DFT results

BaSrCu2Si2 [P-3m1], (11-20) surface, 6.1 Å slab by DFT-PBEsol → WF 3.00 eV